Simulation summary

Q: What does CCSD(T)//ωB97X-D3(BJ) give for the gas-phase dissociative electron attachment e⁻ + Y(NMe2)2(OH) → Y(NMe2)2 + OH⁻ (remark: not checked against measurements)?
A: The thermochemical threshold energy at 0 K is 3.63 eV.

Q: What does PBE0-D3(BJ)//ωB97X-D3(BJ) give for the gas-phase ion-pair formation e⁻ + AlCl2(iPr-amd) → AlCl(iPr-amd)⁺ + Cl⁻ + e⁻ (iPr-amd: N,N'-diisopropylacetamidinato) (remark: not checked against measurements)?
A: The thermochemical threshold energy at 0 K is 7.19 eV.

Task: estimate the r2SCAN-D4//ωB97X-D3(BJ) result for the gas-phase dissociative electron attachment e⁻ + AsMe2(OtBu) → AsMe2⁻ + OtBu (remark: not checked against measurements).
Answer: thermochemical threshold energy at 0 K 2.35 eV

Task: estimate the B2GP-PLYP-D3(BJ)//ωB97X-D3(BJ) result for the gas-phase dissociative electron attachment e⁻ + SeMe(OSiMe3) → SeMe⁻ + OSiMe3 (remark: not checked against measurements).
Answer: thermochemical threshold energy at 0 K 1.18 eV

Task: estimate the PBE0-D3(BJ)//ωB97X-D3(BJ) result for the gas-phase dissociative ionization e⁻ + Hf(OMe)4(thf) → Hf(OMe)3(thf)⁺ + OCH3 + 2 e⁻ (thf: tetrahydrofuran) (remark: not checked against measurements).
Answer: thermochemical threshold energy at 0 K 8.74 eV

Task: estimate the r2SCAN-D4//ωB97X-D3(BJ) result for the gas-phase dissociative electron attachment e⁻ + Pt(CO)2(NCMe) → Pt(CO)2⁻ + MeCN (NCMe: acetonitrile) (remark: not checked against measurements).
Answer: thermochemical threshold energy at 0 K -0.54 eV

Q: What does B2GP-PLYP-D3(BJ)//ωB97X-D3(BJ) give for the gas-phase dissociative ionization e⁻ + HfBr(NMe2) → HfBr + NMe2⁺ (rearranged) + 2 e⁻ (remark: not checked against measurements; the spin-orbit correction may lower a closed shell slightly too much; spin-contaminated)?
A: The thermochemical threshold energy at 0 K is 10.00 eV.

Task: estimate the CCSD(T)//ωB97X-D3(BJ) result for the gas-phase dissociative ionization e⁻ + BH(tBu)2 → B(tBu)2⁺ + H + 2 e⁻ (remark: not checked against measurements).
Answer: thermochemical threshold energy at 0 K 9.94 eV

Task: estimate the B2GP-PLYP-D3(BJ)//ωB97X-D3(BJ) result for the gas-phase ion-pair formation e⁻ + Co(vtms)(CO)(NO) → Co(vtms)(NO)⁻ + CO⁺ + e⁻ (vtms: vinyltrimethylsilane) (remark: not checked against measurements).
Answer: thermochemical threshold energy at 0 K 14.56 eV

Q: What does CCSD(T)//ωB97X-D3(BJ) give for the gas-phase ion-pair formation e⁻ + SiCl(NMe2) → SiCl⁻ + NMe2⁺ (rearranged) + e⁻ (remark: not checked against measurements)?
A: The thermochemical threshold energy at 0 K is 8.60 eV.

Q: What does CCSD(T)//ωB97X-D3(BJ) give for the gas-phase dissociative ionization e⁻ + SiPhF2 → SiF2⁺ + Ph + 2 e⁻ (remark: not checked against measurements)?
A: The thermochemical threshold energy at 0 K is 12.94 eV.

Q: What does CCSD(T)//ωB97X-D3(BJ) give for the gas-phase dipolar dissociation e⁻ + Ni(CO)$_3$(PH$_3$) → Ni(CO)$_3$⁻ + PH$_3$⁺ + e⁻ (remark: not checked against measurements; some of this molecule's thresholds have a large triples correction)?
A: The thermochemical threshold energy at 0 K is 9.88 eV.

Task: estimate the ωB97M-V//ωB97X-D3(BJ) result for the gas-phase ion-pair formation e⁻ + SiEt(NMe2) → SiEt⁻ + NMe2⁺ (rearranged) + e⁻ (remark: not checked against measurements).
Answer: thermochemical threshold energy at 0 K 9.03 eV

Q: What does ωB97M-V//ωB97X-D3(BJ) give for the gas-phase dissociative ionization e⁻ + SbCl3(py) → SbCl3 + pyridine⁺ + 2 e⁻ (py: pyridine) (remark: not checked against measurements)?
A: The thermochemical threshold energy at 0 K is 9.63 eV.

Task: estimate the ωB97M-V//ωB97X-D3(BJ) result for the gas-phase dissociative electron attachment e⁻ + Fe(CO)4(N2) → Fe(CO)4⁻ + N2 (remark: not checked against measurements; the double hybrid and the other functionals disagree).
Answer: thermochemical threshold energy at 0 K -1.56 eV

Task: estimate the ωB97M-V//ωB97X-D3(BJ) result for the gas-phase ion-pair formation e⁻ + PdCl2(cod) → PdCl(cod)⁺ + Cl⁻ + e⁻ (cod: 1,5-cyclooctadiene) (remark: not checked against measurements).
Answer: thermochemical threshold energy at 0 K 6.39 eV

Task: estimate the PBE0-D3(BJ)//ωB97X-D3(BJ) result for the gas-phase dissociative electron attachment e⁻ + Cu(dmae)2 → Cu(dmae)⁻ + dmae (dmae: 2-dimethylaminoethoxo) (remark: not checked against measurements).
Answer: thermochemical threshold energy at 0 K 3.08 eV

Q: What does B2GP-PLYP-D3(BJ)//ωB97X-D3(BJ) give for NiPr$_2$⁻ formation from PH$_2$(NiPr$_2$) by gas-phase DEA with loss of neutral PH$_2$ (remark: not checked against measurements)?
A: The thermochemical threshold energy at 0 K is 1.96 eV.

Q: What does r2SCAN-D4//ωB97X-D3(BJ) give for the gas-phase dissociative ionization e⁻ + RuH(hfac)(CO)2 → RuH(hfac)(CO)⁺ + CO + 2 e⁻ (hfac: hexafluoroacetylacetonato) (remark: not checked against measurements)?
A: The thermochemical threshold energy at 0 K is 11.11 eV.

Q: What does B2GP-PLYP-D3(BJ)//ωB97X-D3(BJ) give for the gas-phase dissociative ionization e⁻ + BMe3(thf) → BMe3⁺ + THF + 2 e⁻ (thf: tetrahydrofuran) (remark: not checked against measurements)?
A: The thermochemical threshold energy at 0 K is 10.08 eV.

Task: estimate the r2SCAN-D4//ωB97X-D3(BJ) result for the gas-phase dissociative electron attachment e⁻ + Te(NH2)(NHtBu) → Te(NHtBu)⁻ + NH2 (remark: not checked against measurements).
Answer: thermochemical threshold energy at 0 K 0.55 eV

Q: What does ωB97M-V//ωB97X-D3(BJ) give for the gas-phase dissociative ionization e⁻ + As(NEt2)2(OH) → As(NEt2)(OH) + NEt2⁺ (rearranged) + 2 e⁻ (remark: not checked against measurements)?
A: The thermochemical threshold energy at 0 K is 7.61 eV.

Q: What does B2GP-PLYP-D3(BJ)//ωB97X-D3(BJ) give for the gas-phase dissociative electron attachment e⁻ + YH(tBu)2 → YH(tBu)⁻ (rearranged) + tBu (remark: not checked against measurements)?
A: The thermochemical threshold energy at 0 K is 1.71 eV.

Q: What does CCSD(T)//ωB97X-D3(BJ) give for the gas-phase dissociative electron attachment e⁻ + Nb(NtBu)F → NbF + NtBu⁻ (remark: not checked against measurements; some of this molecule's thresholds have a large triples correction)?
A: The thermochemical threshold energy at 0 K is 5.33 eV.